Crystal, Symmetry, Theory, Calculated VBM–CBM gap [eV]
magnesium zinc oxide Mg3Zn2O5, "Immm, orthorhombic", HSE06@PBE, 4.27